Relaxed structures from a DFT study of the reaction N-H* + N-Sn(NMe2)3* → (N)2Sn(NMe2)2* + HNMe2 (later ligand exchange; following N-H* + Sn(NMe2)4 → N-Sn(NMe2)3* + HNMe2; the grafted Sn is bonded to one NH of the surface) on β-Si3N4(0001) with 6.0 NH2 and 6.0 NH per nm²

They can include metastable forms, forms that only their symmetry keeps from distorting, and reference structures, such as a clean host or a free molecule. Many lattices were held, and may come from another functional. Learned potentials proposed many of the starting structures, and made any amorphous part.

A slab (6 C, 62 H, 72 N, 45 Si and 1 Sn atoms), relaxed in r2SCAN+rVV10 with the first 60 atoms held:
186
Lattice="13.1581 0 0 -6.5791 11.3953 0 0 0 25" pbc="T T F"
H 10.907 0.976 6
H 6.859 1.361 6
H 1.971 1.461 6
H 4.328 4.775 6
H 0.28 5.159 6
H 8.55 5.26 6
H -2.251 8.573 6
H 6.859 8.958 6
H 1.971 9.058 6
H 4.546 1.866 6.36
H -0.657 2.727 6.36
H 9.269 3.005 6.359
H -2.033 5.664 6.36
H 5.922 6.525 6.36
H 2.689 6.803 6.359
H 4.546 9.463 6.36
H -0.657 10.323 6.36
H -3.89 10.602 6.359
N 8.772 0 7.197
Si 10.487 0.212 7.197
Si 7.731 1.379 7.197
Si 1.52 2.207 7.197
N -0.203 2.392 7.197
N 4.609 2.426 7.197
N 8.752 2.779 7.197
N 2.193 3.798 7.197
Si 3.908 4.011 7.197
Si 1.152 5.177 7.197
Si 8.099 6.006 7.197
N -1.97 6.225 7.197
N 6.376 6.191 7.197
N 2.173 6.577 7.197
N -4.386 7.597 7.197
Si -2.672 7.809 7.197
Si 7.731 8.975 7.197
Si 1.52 9.804 7.197
N -0.203 9.989 7.197
N 4.609 10.023 7.197
N -4.406 10.375 7.197
N 4.386 0 8.649
N 10.985 1.02 8.649
N 1.97 1.372 8.649
N 6.783 1.406 8.649
Si 5.059 1.591 8.649
Si -1.152 2.42 8.649
Si 9.251 3.586 8.649
N -2.193 3.799 8.649
N 4.406 4.818 8.649
N 0.203 5.205 8.649
N 8.549 5.171 8.649
Si -1.52 5.389 8.649
Si 5.427 6.218 8.649
Si 2.672 7.384 8.649
N 4.386 7.597 8.649
N -2.173 8.617 8.649
N 1.97 8.969 8.649
N 6.782 9.003 8.649
Si 5.059 9.188 8.649
Si -1.152 10.017 8.649
Si -3.908 11.183 8.649
Si 10.493 0.201 10.104
Si 7.739 1.39 10.101
Si 1.505 2.207 10.102
N -0.22 2.39 10.094
N 4.619 2.414 10.094
N 8.763 2.791 10.094
N 2.192 3.798 10.133
Si 3.913 3.997 10.1
Si 1.159 5.189 10.1
Si 8.085 6.004 10.102
N -1.963 6.212 10.093
N 6.36 6.189 10.094
N 2.181 6.591 10.094
N -4.387 7.596 10.132
Si -2.666 7.797 10.1
Si 7.738 8.988 10.1
Si 1.506 9.803 10.104
N -0.219 9.988 10.093
N 4.617 10.01 10.095
N -4.398 10.389 10.094
N 2.194 11.393 10.135
N 4.388 0.003 11.644
N 10.989 1.001 11.562
N 1.949 1.375 11.556
N 6.801 1.422 11.552
Si 5.082 1.589 11.555
Si -1.164 2.407 11.555
Si 9.246 3.597 11.558
N -2.193 3.798 11.645
N 4.407 4.803 11.554
N 0.214 5.222 11.552
N 8.529 5.171 11.556
Si -1.507 5.385 11.553
Si 5.416 6.205 11.554
Si 2.666 7.4 11.556
N 4.385 7.594 11.648
N -2.168 8.6 11.554
N 1.944 8.969 11.563
N 6.793 9.018 11.553
Si 5.073 9.182 11.555
Si -1.164 10.007 11.553
Si -3.909 11.2 11.555
N -0.157 2.432 12.935
N 4.553 2.456 12.929
N 8.757 2.718 12.939
N -2.022 6.249 12.933
N 6.42 6.218 12.937
N 2.182 6.514 12.942
N -0.163 10.023 12.937
N 4.55 10.042 12.933
N -4.4 10.322 12.936
Si 10.476 0.227 13.029
Si 7.717 1.364 13.029
Si 1.536 2.208 13.018
Si 3.893 4.024 13.014
Si 1.137 5.156 13.014
Si 8.115 6.004 13.018
Si -2.685 7.822 13.013
Si 7.725 8.962 13.012
Si 1.53 9.809 13.028
N 2.189 3.799 13.185
N 8.769 7.596 13.18
N 2.19 11.391 13.2
H 4.152 1.82 13.619
H 9.499 2.679 13.64
H -0.488 3.127 13.606
H -2.442 5.615 13.614
H 2.969 6.417 13.588
H 6.087 6.908 13.611
H 4.165 9.406 13.63
H -3.643 10.271 13.618
H -0.501 10.727 13.597
N 10.951 1.095 14.447
N 6.705 1.299 14.399
N 2.094 1.374 14.427
H 11.93 1.364 14.44
N 4.334 4.935 14.421
N 0.125 5.082 14.41
N 8.677 5.173 14.423
H 1.785 7.944 14.357
N -2.235 8.724 14.418
N 2.021 8.934 14.434
N 6.724 8.892 14.417
H 1.782 0.419 14.546
H 5.319 5.135 14.539
H -1.249 8.935 14.511
H 6.03 2.023 14.584
H 8.37 4.219 14.561
H -0.538 5.833 14.553
H 6.071 9.647 14.58
H 7.022 0.781 15.216
H 10.774 0.528 15.274
H 1.994 1.904 15.284
H 3.924 4.586 15.278
H 0.605 4.845 15.267
H 8.628 5.708 15.28
H -2.619 8.362 15.282
H 7.226 8.651 15.261
H 2.125 6.53 16.003
H 4.62 8.166 16.14
Sn 2.078 9.577 16.335
H -0.803 9.661 16.661
H -1.314 11.356 16.666
N 4.03 10.088 16.804
N 0.765 11.058 16.822
C 4.76 8.836 16.995
H 8.617 1.315 17.097
C 1.963 6.627 17.081
H 5.834 9.05 17.075
C -0.599 10.641 17.101
H 6.911 1.626 17.388
H 1.223 5.864 17.374
N 1.481 7.949 17.417
C 7.709 0.88 17.523
H 2.911 6.369 17.587
H 10.404 0.554 17.781
H 4.468 8.296 17.914
C 4.281 10.972 17.936
H 5.365 11.129 18.03
H -0.809 10.567 18.181
H 7.853 0.745 18.608
C 1.337 8.132 18.846
H 3.93 10.575 18.905
H 1.007 9.151 19.072
H 0.58 7.444 19.251
H 2.273 7.948 19.405

A slab (6 C, 62 H, 72 N, 45 Si and 1 Sn atoms), relaxed in r2SCAN+rVV10 with the first 60 atoms held:
186
Lattice="13.1581 0 0 -6.5791 11.3953 0 0 0 25" pbc="T T F"
H 10.907 0.976 6
H 6.859 1.361 6
H 1.971 1.461 6
H 4.328 4.775 6
H 0.28 5.159 6
H 8.55 5.26 6
H -2.251 8.573 6
H 6.859 8.958 6
H 1.971 9.058 6
H 4.546 1.866 6.36
H -0.657 2.727 6.36
H 9.269 3.005 6.359
H -2.033 5.664 6.36
H 5.922 6.525 6.36
H 2.689 6.803 6.359
H 4.546 9.463 6.36
H -0.657 10.323 6.36
H -3.89 10.602 6.359
N 8.772 0 7.197
Si 10.487 0.212 7.197
Si 7.731 1.379 7.197
Si 1.52 2.207 7.197
N -0.203 2.392 7.197
N 4.609 2.426 7.197
N 8.752 2.779 7.197
N 2.193 3.798 7.197
Si 3.908 4.011 7.197
Si 1.152 5.177 7.197
Si 8.099 6.006 7.197
N -1.97 6.225 7.197
N 6.376 6.191 7.197
N 2.173 6.577 7.197
N -4.386 7.597 7.197
Si -2.672 7.809 7.197
Si 7.731 8.975 7.197
Si 1.52 9.804 7.197
N -0.203 9.989 7.197
N 4.609 10.023 7.197
N -4.406 10.375 7.197
N 4.386 0 8.649
N 10.985 1.02 8.649
N 1.97 1.372 8.649
N 6.783 1.406 8.649
Si 5.059 1.591 8.649
Si -1.152 2.42 8.649
Si 9.251 3.586 8.649
N -2.193 3.799 8.649
N 4.406 4.818 8.649
N 0.203 5.205 8.649
N 8.549 5.171 8.649
Si -1.52 5.389 8.649
Si 5.427 6.218 8.649
Si 2.672 7.384 8.649
N 4.386 7.597 8.649
N -2.173 8.617 8.649
N 1.97 8.969 8.649
N 6.782 9.003 8.649
Si 5.059 9.188 8.649
Si -1.152 10.017 8.649
Si -3.908 11.183 8.649
Si 10.493 0.2 10.102
Si 7.739 1.389 10.103
Si 1.505 2.208 10.101
N -0.22 2.391 10.093
N 4.619 2.414 10.095
N 8.762 2.791 10.094
N 2.192 3.799 10.132
Si 3.914 3.997 10.101
Si 1.158 5.19 10.101
Si 8.086 6.005 10.102
N -1.963 6.212 10.094
N 6.361 6.189 10.094
N 2.18 6.591 10.094
N -4.386 7.596 10.132
Si -2.665 7.798 10.101
Si 7.739 8.987 10.1
Si 1.505 9.802 10.105
N -0.219 9.989 10.092
N 4.617 10.009 10.094
N -4.399 10.389 10.093
N 2.194 11.393 10.134
N 4.386 0.004 11.639
N 10.993 0.999 11.559
N 1.949 1.376 11.554
N 6.801 1.421 11.556
Si 5.083 1.589 11.556
Si -1.164 2.409 11.554
Si 9.245 3.598 11.558
N -2.195 3.799 11.645
N 4.411 4.799 11.555
N 0.214 5.224 11.555
N 8.529 5.172 11.557
Si -1.508 5.386 11.555
Si 5.416 6.203 11.554
Si 2.667 7.4 11.556
N 4.386 7.593 11.644
N -2.166 8.601 11.554
N 1.942 8.968 11.565
N 6.794 9.017 11.553
Si 5.074 9.179 11.552
Si -1.165 10.01 11.551
Si -3.91 11.202 11.552
N -0.157 2.437 12.932
N 4.562 2.452 12.935
N 8.76 2.718 12.941
N -2.025 6.25 12.938
N 6.419 6.22 12.937
N 2.189 6.511 12.94
N -0.166 10.037 12.933
N 4.553 10.035 12.932
N -4.4 10.324 12.932
Si 10.478 0.218 13.019
Si 7.721 1.361 13.031
Si 1.536 2.21 13.016
Si 3.899 4.02 13.016
Si 1.145 5.155 13.015
Si 8.114 6.009 13.018
Si -2.686 7.827 13.015
Si 7.725 8.967 13.014
Si 1.524 9.808 13.031
N 2.195 3.797 13.181
N 8.769 7.598 13.18
N 2.195 11.389 13.195
H 4.167 1.818 13.631
H 9.505 2.682 13.637
H -0.485 3.129 13.609
H -2.464 5.616 13.609
H 2.974 6.416 13.589
H 6.087 6.91 13.613
H 4.177 9.401 13.636
H -3.643 10.275 13.616
H -0.494 10.746 13.593
H 1.792 7.93 14.348
N 10.975 1.091 14.43
N 6.72 1.277 14.418
H 11.96 1.336 14.426
N 2.078 1.373 14.428
N 4.337 4.933 14.421
N 0.136 5.087 14.414
N 8.673 5.175 14.425
N -2.24 8.74 14.413
N 1.984 8.929 14.438
N 6.737 8.895 14.425
H 1.765 0.416 14.536
H 5.321 5.131 14.548
H -0.567 5.809 14.501
H -1.263 8.991 14.496
H 6.06 2.015 14.611
H 8.362 4.22 14.555
H 6.052 9.616 14.607
H 7.151 0.863 15.246
H 10.765 0.568 15.273
H 1.947 1.899 15.283
H 3.91 4.605 15.278
H 0.638 4.957 15.284
H 8.602 5.707 15.283
H -2.614 8.391 15.287
H 7.251 8.657 15.263
H 4.285 7.51 15.856
H -0.157 7.543 15.971
Sn 2.179 9.501 16.348
H 5.739 8.003 16.724
H 9.556 1.21 16.786
C 4.643 8.028 16.752
N 4.18 9.412 16.773
N 1.318 11.304 16.84
C -0.002 7.48 17.052
H -0.545 10.34 17.073
H 8.03 1.956 17.235
H -0.096 6.42 17.338
H 6.032 0.678 17.409
C 8.638 1.046 17.354
N 1.304 7.987 17.407
H -0.831 8.018 17.549
C 0.04 11.15 17.52
H 4.322 7.449 17.637
H 5.852 10.204 17.753
C 4.761 10.141 17.885
H 4.377 11.162 17.931
H 8.892 0.962 18.425
H 0.135 10.948 18.601
C 1.534 7.966 18.836
H 4.586 9.669 18.869
H 2.524 8.37 19.074
H 1.502 6.933 19.216
H 0.786 8.544 19.409

A slab (6 C, 62 H, 72 N, 45 Si and 1 Sn atoms), relaxed in r2SCAN+rVV10 with the first 60 atoms held:
186
Lattice="13.1581 0 0 -6.5791 11.3953 0 0 0 25" pbc="T T F"
H 10.907 0.976 6
H 6.859 1.361 6
H 1.971 1.461 6
H 4.328 4.775 6
H 0.28 5.159 6
H 8.55 5.26 6
H -2.251 8.573 6
H 6.859 8.958 6
H 1.971 9.058 6
H 4.546 1.866 6.36
H -0.657 2.727 6.36
H 9.269 3.005 6.359
H -2.033 5.664 6.36
H 5.922 6.525 6.36
H 2.689 6.803 6.359
H 4.546 9.463 6.36
H -0.657 10.323 6.36
H -3.89 10.602 6.359
N 8.772 0 7.197
Si 10.487 0.212 7.197
Si 7.731 1.379 7.197
Si 1.52 2.207 7.197
N -0.203 2.392 7.197
N 4.609 2.426 7.197
N 8.752 2.779 7.197
N 2.193 3.798 7.197
Si 3.908 4.011 7.197
Si 1.152 5.177 7.197
Si 8.099 6.006 7.197
N -1.97 6.225 7.197
N 6.376 6.191 7.197
N 2.173 6.577 7.197
N -4.386 7.597 7.197
Si -2.672 7.809 7.197
Si 7.731 8.975 7.197
Si 1.52 9.804 7.197
N -0.203 9.989 7.197
N 4.609 10.023 7.197
N -4.406 10.375 7.197
N 4.386 0 8.649
N 10.985 1.02 8.649
N 1.97 1.372 8.649
N 6.783 1.406 8.649
Si 5.059 1.591 8.649
Si -1.152 2.42 8.649
Si 9.251 3.586 8.649
N -2.193 3.799 8.649
N 4.406 4.818 8.649
N 0.203 5.205 8.649
N 8.549 5.171 8.649
Si -1.52 5.389 8.649
Si 5.427 6.218 8.649
Si 2.672 7.384 8.649
N 4.386 7.597 8.649
N -2.173 8.617 8.649
N 1.97 8.969 8.649
N 6.782 9.003 8.649
Si 5.059 9.188 8.649
Si -1.152 10.017 8.649
Si -3.908 11.183 8.649
Si 10.491 0.199 10.099
Si 7.739 1.389 10.101
Si 1.506 2.207 10.102
N -0.219 2.39 10.094
N 4.619 2.414 10.095
N 8.76 2.791 10.092
N 2.193 3.799 10.133
Si 3.914 3.998 10.101
Si 1.16 5.189 10.1
Si 8.085 6.006 10.101
N -1.962 6.212 10.093
N 6.359 6.19 10.095
N 2.181 6.592 10.096
N -4.385 7.597 10.13
Si -2.664 7.797 10.101
Si 7.739 8.987 10.101
Si 1.505 9.802 10.105
N -0.219 9.987 10.093
N 4.616 10.008 10.096
N -4.398 10.389 10.094
N 2.192 11.392 10.132
N 4.387 0.002 11.644
N 10.985 1.002 11.551
N 1.954 1.375 11.555
N 6.798 1.419 11.553
Si 5.08 1.588 11.556
Si -1.164 2.404 11.555
Si 9.246 3.6 11.553
N 10.965 3.795 11.645
N 4.406 4.803 11.556
N 0.213 5.216 11.551
N 8.532 5.174 11.553
Si -1.507 5.383 11.553
Si 5.416 6.207 11.557
Si 2.666 7.401 11.559
N -2.167 8.601 11.555
N 1.946 8.971 11.565
N 6.795 9.015 11.553
Si 5.076 9.186 11.558
Si -1.163 10.008 11.554
Si -3.91 11.199 11.554
N 4.385 7.598 11.657
N -0.158 2.406 12.936
N 4.567 2.455 12.936
N 8.75 2.727 12.933
N -2.02 6.249 12.932
N 6.421 6.214 12.939
N 2.178 6.507 12.941
N -0.16 10.029 12.936
N 4.577 10.063 12.939
N -4.404 10.324 12.937
Si 10.476 0.233 13.016
Si 7.719 1.368 13.024
Si 1.536 2.199 13.02
Si 3.895 4.02 13.015
Si 1.136 5.146 13.013
Si 8.118 6.006 13.015
Si -2.684 7.822 13.014
Si 7.723 8.964 13.016
Si 1.532 9.812 13.032
N 8.774 0 13.192
N 2.191 3.791 13.184
N 8.77 7.598 13.178
H 4.171 1.819 13.628
H 9.507 2.686 13.617
H -0.507 3.071 13.626
H -2.437 5.615 13.616
H 2.964 6.411 13.589
H 6.092 6.909 13.612
H -3.65 10.281 13.623
H -0.5 10.718 13.609
H 4.235 9.437 13.665
H 1.78 7.933 14.336
N 10.895 1.158 14.416
N 6.734 1.291 14.424
N 2.101 1.372 14.43
N 4.33 4.934 14.423
N 0.123 5.068 14.408
N 8.679 5.175 14.423
N -2.226 8.718 14.421
N 2.002 8.924 14.432
N 6.738 8.869 14.428
H 5.315 5.135 14.541
H -1.234 8.902 14.513
H 1.781 0.422 14.568
H 11.876 1.3 14.614
H 6.088 2.04 14.621
H 8.367 4.223 14.557
H -0.534 5.823 14.559
H 6.057 9.58 14.663
H 7.199 0.911 15.248
H 10.383 0.884 15.245
H 7.242 8.557 15.247
H 2.037 1.913 15.283
H 3.922 4.579 15.28
H 0.598 4.815 15.263
H 8.618 5.711 15.28
H -2.61 8.352 15.284
H 1.931 6.483 16.038
H 4.537 7.601 16.223
Sn 2.313 9.503 16.321
H -0.56 10.127 16.31
N 4.358 9.67 16.613
N 1.206 11.145 16.851
H 5.774 0.347 16.973
C 4.847 8.34 16.971
H 5.945 8.348 16.983
C 1.842 6.597 17.123
C -0.201 10.828 17.068
H 11.225 0.284 17.179
H 6.022 10.616 17.445
H 1.007 5.958 17.455
N 1.595 7.975 17.478
C 4.924 10.673 17.498
H 9.3 1.002 17.611
H 2.764 6.19 17.579
H 7.663 1.656 17.7
C 8.259 0.737 17.803
H 4.516 7.993 17.965
H -0.403 10.392 18.06
H 4.646 10.559 18.561
H 8.178 0.415 18.856
C 1.576 8.179 18.91
H 1.417 9.236 19.149
H 0.752 7.612 19.371
H 2.508 7.858 19.411

A slab (6 C, 62 H, 72 N, 45 Si and 1 Sn atoms), relaxed in r2SCAN+rVV10 with the first 60 atoms held:
186
Lattice="13.1581 0 0 -6.5791 11.3953 0 0 0 25" pbc="T T F"
H 10.907 0.976 6
H 6.859 1.361 6
H 1.971 1.461 6
H 4.328 4.775 6
H 0.28 5.159 6
H 8.55 5.26 6
H -2.251 8.573 6
H 6.859 8.958 6
H 1.971 9.058 6
H 4.546 1.866 6.36
H -0.657 2.727 6.36
H 9.268 3.005 6.359
H -2.033 5.664 6.36
H 5.922 6.525 6.36
H 2.69 6.803 6.359
H 4.546 9.463 6.36
H -0.657 10.323 6.36
H -3.89 10.602 6.359
N 8.772 0 7.197
Si 10.487 0.212 7.197
Si 7.731 1.378 7.197
Si 1.52 2.207 7.197
N -0.203 2.392 7.197
N 4.609 2.426 7.197
N 8.752 2.779 7.197
N 2.193 3.798 7.197
Si 3.908 4.011 7.197
Si 1.152 5.177 7.197
Si 8.099 6.006 7.197
N -1.97 6.225 7.197
N 6.376 6.19 7.197
N 2.173 6.577 7.197
N -4.386 7.597 7.197
Si -2.672 7.809 7.197
Si 7.731 8.975 7.197
Si 1.52 9.804 7.197
N -0.203 9.989 7.197
N 4.609 10.023 7.197
N -4.406 10.375 7.197
N 4.386 0 8.649
N 10.985 1.02 8.649
N 1.97 1.372 8.649
N 6.782 1.406 8.649
Si 5.059 1.591 8.649
Si -1.152 2.42 8.649
Si 9.251 3.586 8.649
N -2.193 3.798 8.649
N 4.406 4.818 8.649
N 0.203 5.205 8.649
N 8.549 5.171 8.649
Si -1.52 5.39 8.649
Si 5.427 6.218 8.649
Si 2.672 7.384 8.649
N 4.386 7.597 8.649
N -2.173 8.617 8.649
N 1.97 8.969 8.649
N 6.782 9.003 8.649
Si 5.059 9.188 8.649
Si -1.152 10.017 8.649
Si -3.908 11.183 8.649
Si 10.492 0.2 10.1
Si 7.738 1.389 10.1
Si 1.506 2.208 10.102
N -0.218 2.393 10.095
N 4.615 2.412 10.095
N 8.759 2.792 10.093
N 2.193 3.799 10.133
Si 3.914 3.998 10.101
Si 1.159 5.189 10.103
Si 8.085 6.007 10.101
N -1.96 6.212 10.095
N 6.36 6.189 10.094
N 2.183 6.59 10.094
N -4.386 7.598 10.13
Si -2.665 7.797 10.101
Si 7.738 8.988 10.101
Si 1.505 9.803 10.103
N -0.22 9.988 10.097
N 4.616 10.009 10.095
N -4.401 10.39 10.094
N 2.192 11.393 10.128
N 10.991 1.003 11.55
N 1.952 1.377 11.557
N 6.791 1.418 11.553
Si 5.073 1.583 11.554
Si -1.163 2.407 11.557
Si 9.249 3.603 11.552
N -2.19 3.8 11.645
N 4.414 4.797 11.556
N 0.219 5.222 11.56
N 8.534 5.175 11.553
Si -1.502 5.387 11.557
Si 5.418 6.205 11.556
Si 2.671 7.4 11.553
N 4.389 7.598 11.65
N -2.171 8.6 11.554
N 1.948 8.969 11.559
N 6.794 9.018 11.554
Si 5.075 9.188 11.557
Si -1.165 10.003 11.559
Si -3.915 11.198 11.556
N -2.196 11.393 11.647
N -0.158 2.415 12.94
N 4.571 2.442 12.944
N 8.756 2.729 12.931
N 6.423 6.216 12.937
N -2.011 6.254 12.938
N 2.2 6.51 12.939
N -0.163 10.012 12.942
N 4.566 10.058 12.94
N -4.409 10.323 12.939
Si 10.473 0.236 13.016
Si 7.727 1.367 13.008
Si 1.535 2.206 13.022
Si 3.903 4.013 13.015
Si 1.149 5.157 13.021
Si 8.118 6.006 13.016
Si -2.681 7.824 13.018
Si 7.724 8.958 13.015
Si 1.533 9.814 13.021
N 8.769 0.003 13.155
N 2.198 3.794 13.183
N 8.77 7.596 13.173
H 4.145 1.81 13.624
H 9.521 2.667 13.606
H -0.509 3.073 13.637
H -2.425 5.622 13.625
H 2.994 6.399 13.575
H 6.087 6.899 13.618
H 4.153 9.428 13.628
H -3.643 10.268 13.613
H -0.528 10.645 13.652
H 1.882 7.947 14.285
N 10.859 1.145 14.425
N 2.103 1.374 14.427
N 4.345 4.923 14.416
N 0.154 5.109 14.433
N 8.682 5.176 14.422
N -2.287 8.723 14.434
N 2.069 8.946 14.418
N 6.718 8.889 14.424
N 6.776 1.318 14.46
H 5.326 5.13 14.55
H -0.512 5.863 14.547
H 1.79 0.42 14.553
H 6.109 2.073 14.571
H 8.388 4.218 14.553
H 6.068 9.655 14.552
H 11.825 1.328 14.651
H -1.328 8.881 14.719
H 10.302 0.872 15.231
H -2.844 8.444 15.232
H 7.394 1.267 15.266
H 2.023 1.907 15.284
H 3.906 4.616 15.274
H 0.669 4.949 15.29
H 8.628 5.708 15.281
H 7.219 8.685 15.28
H 3.774 7.287 15.82
Sn 1.665 9.432 16.331
H -0.831 11.345 16.267
H 4.472 10.317 16.509
H -2.188 10.306 16.669
N -0.316 9.379 16.813
C 3.708 7.269 16.911
C -1.153 10.554 16.948
N 2.592 11.213 16.856
H 3.753 6.215 17.229
H -1.805 7.945 17.196
H 4.612 7.763 17.315
C 3.967 10.928 17.265
H 11.11 0.472 17.357
N 2.479 7.879 17.374
H -0.143 7.39 17.471
H 7.478 0.854 17.57
C -0.813 8.249 17.569
C 8.509 0.641 17.859
H 9.036 1.601 17.951
H -1.178 10.951 17.979
H 4.04 10.405 18.234
H -0.93 8.47 18.645
C 2.398 7.909 18.82
H 8.488 0.186 18.865
H 2.357 6.887 19.228
H 1.494 8.429 19.152
H 3.265 8.407 19.29

A slab (6 C, 62 H, 72 N, 45 Si and 1 Sn atoms), relaxed in r2SCAN+rVV10 with the first 60 atoms held:
186
Lattice="13.1581 0 0 -6.5791 11.3953 0 0 0 27.5" pbc="T T F"
H 10.907 0.976 6
H 6.859 1.361 6
H 1.971 1.461 6
H 4.328 4.775 6
H 0.28 5.159 6
H 8.55 5.26 6
H -2.251 8.573 6
H 6.859 8.958 6
H 1.971 9.058 6
H 4.546 1.866 6.36
H -0.657 2.727 6.36
H 9.268 3.005 6.359
H -2.033 5.664 6.36
H 5.922 6.525 6.36
H 2.69 6.803 6.359
H 4.546 9.463 6.36
H -0.657 10.323 6.36
H -3.89 10.602 6.359
N 8.772 0 7.197
Si 10.487 0.212 7.197
Si 7.731 1.378 7.197
Si 1.52 2.207 7.197
N -0.203 2.392 7.197
N 4.609 2.426 7.197
N 8.752 2.779 7.197
N 2.193 3.798 7.197
Si 3.908 4.011 7.197
Si 1.152 5.177 7.197
Si 8.099 6.006 7.197
N -1.97 6.225 7.197
N 6.376 6.19 7.197
N 2.173 6.577 7.197
N -4.386 7.597 7.197
Si -2.672 7.809 7.197
Si 7.731 8.975 7.197
Si 1.52 9.804 7.197
N -0.203 9.989 7.197
N 4.609 10.023 7.197
N -4.406 10.375 7.197
N 4.386 0 8.649
N 10.985 1.02 8.649
N 1.97 1.372 8.649
N 6.782 1.406 8.649
Si 5.059 1.591 8.649
Si -1.152 2.42 8.649
Si 9.251 3.586 8.649
N -2.193 3.798 8.649
N 4.406 4.818 8.649
N 0.203 5.205 8.649
N 8.549 5.171 8.649
Si -1.52 5.39 8.649
Si 5.427 6.218 8.649
Si 2.672 7.384 8.649
N 4.386 7.597 8.649
N -2.173 8.617 8.649
N 1.97 8.969 8.649
N 6.782 9.003 8.649
Si 5.059 9.188 8.649
Si -1.152 10.017 8.649
Si -3.908 11.183 8.649
Si 10.492 0.2 10.1
Si 7.739 1.389 10.1
Si 1.506 2.208 10.102
N -0.218 2.393 10.095
N 4.615 2.411 10.095
N 8.76 2.791 10.093
N 2.193 3.798 10.132
Si 3.914 3.997 10.101
Si 1.159 5.189 10.102
Si 8.085 6.008 10.1
N -1.96 6.212 10.095
N 6.36 6.19 10.094
N 2.183 6.589 10.094
N -4.387 7.598 10.129
Si -2.665 7.798 10.101
Si 7.738 8.987 10.101
Si 1.505 9.804 10.103
N -0.22 9.988 10.097
N 4.616 10.009 10.095
N -4.4 10.39 10.094
N 2.193 11.394 10.128
N 10.991 1.004 11.549
N 1.953 1.377 11.556
N 6.791 1.419 11.553
Si 5.073 1.583 11.555
Si -1.163 2.408 11.557
Si 9.25 3.604 11.552
N -2.19 3.801 11.646
N 4.414 4.797 11.556
N 0.218 5.222 11.558
N 8.533 5.176 11.553
Si -1.502 5.388 11.557
Si 5.418 6.205 11.556
Si 2.67 7.4 11.553
N -2.171 8.6 11.554
N 1.949 8.969 11.559
N 6.793 9.017 11.554
Si 5.075 9.187 11.557
Si -1.164 10.003 11.559
Si -3.914 11.198 11.556
N -2.195 11.393 11.648
N 4.388 7.598 11.651
N -0.158 2.415 12.939
N 4.571 2.443 12.944
N 8.756 2.73 12.931
N 6.423 6.216 12.938
N -2.01 6.256 12.939
N 2.197 6.511 12.94
N -0.161 10.011 12.942
N 4.566 10.058 12.939
N -4.409 10.324 12.939
Si 10.474 0.237 13.015
Si 7.727 1.367 13.007
Si 1.535 2.206 13.02
Si 3.903 4.013 13.015
Si 1.147 5.156 13.02
Si 8.119 6.006 13.016
Si -2.681 7.826 13.018
Si 7.723 8.958 13.014
Si 1.535 9.815 13.021
N 8.77 0.004 13.153
N 2.197 3.794 13.18
N 8.769 7.597 13.171
H 4.144 1.811 13.624
H 9.522 2.666 13.605
H -0.509 3.074 13.635
H -2.426 5.624 13.625
H 2.991 6.399 13.577
H 6.088 6.9 13.617
H 4.151 9.429 13.627
H -3.643 10.267 13.613
H -0.527 10.642 13.654
H 1.884 7.949 14.289
N 10.858 1.146 14.423
N 2.102 1.375 14.426
N 4.343 4.925 14.415
N 0.152 5.105 14.431
N 8.685 5.176 14.421
N -2.289 8.725 14.435
N 2.072 8.949 14.419
N 6.716 8.888 14.423
H 1.792 0.42 14.549
N 6.776 1.316 14.458
H 8.391 4.217 14.55
H 5.324 5.132 14.548
H -0.513 5.858 14.548
H 6.065 9.653 14.549
H 11.825 1.33 14.65
H 6.107 2.07 14.566
H -1.33 8.883 14.723
H 10.301 0.871 15.229
H -2.849 8.449 15.232
H 7.393 1.269 15.264
H 2.016 1.906 15.284
H 3.905 4.618 15.274
H 0.667 4.939 15.288
H 8.627 5.706 15.281
H 7.215 8.683 15.28
H 3.782 7.287 15.85
Sn 1.671 9.44 16.331
H -0.819 11.361 16.281
H 4.483 10.317 16.505
H -2.178 10.328 16.69
N -0.31 9.39 16.812
N 2.605 11.22 16.848
C 3.709 7.276 16.94
C -1.139 10.568 16.962
H -1.8 7.96 17.2
H 11.124 0.474 17.35
H 3.747 6.224 17.264
H 4.613 7.768 17.347
C 3.978 10.931 17.259
N 2.48 7.895 17.391
H -0.139 7.4 17.468
H 7.495 0.876 17.554
C -0.806 8.26 17.569
C 8.526 0.659 17.845
H 9.058 1.616 17.93
H -1.152 10.96 17.994
H 4.049 10.41 18.229
H -0.918 8.48 18.645
C 2.394 7.945 18.836
H 8.502 0.211 18.855
H 1.49 8.471 19.159
H 2.35 6.928 19.256
H 3.261 8.446 19.303
